At the r²SCAN level, Ti2IrSi2 [P4/mbm] shows a lattice parameter a of 6.103 Å, a unit cell dimension c of 3.912 Å, a ρ of 7.843 g/cc and a ⟨dNN⟩ of 2.461 Å.